First-principles data

melt-quenched amorphous InGaZnO4 (quench rate 270 K/ps), Zn atom (bonded to 3 O; 2.86 Å from the defect) at interstitial H (charge -1; as H on metal; nearest metals In at 1.9 Å, In at 1.9 Å, Zn at 2.9 Å, Ga at 3.1 Å and Zn at 3.7 Å); r2SCAN meta-GGA (remark: such values missed their lab check; a learned potential made the glass; usually not the lowest form at this charge); quadrupole coupling C_Q of ⁶⁷Zn 47.5 MHz; field-gradient asymmetry η 0.68